{"compound": "surface reaction CCCH₂O(ads) + O(ads) → CCCHO(ads) + OH(ads) on Ir(100)", "method": "optB88-vdW//rev-vdW-DF2", "remark": "the same calculation in rev-vdW-DF2 missed its lab check", "Ea relative to separately adsorbed reactants [eV]": 1.22}